First-principles data

Zr5TaRu8AlGa (space group P2/m) / r2SCAN / mass per unit volume: 9.910 g/cc / average nearest-neighbor distance ⟨dNN⟩: 2.705 Å / lattice parameter along the a axis: 7.802 Å / b-axis length: 4.501 Å / c-axis lattice parameter: 7.805 Å / interaxial angle β in the conventional cell: 109.5 °
Ag₄Co₃IrTe₈ (space group #166) / r2SCAN / mass per unit volume: 7.354 g/cc / average nearest-neighbor distance ⟨dNN⟩: 2.597 Å / lattice parameter along the a axis: 7.727 Å / c-axis lattice parameter: 23.86 Å / average distance between Ir and its 6 nearest neighbours: 2.638 Å / average distance between Co and its 6 nearest neighbours: 2.570 Å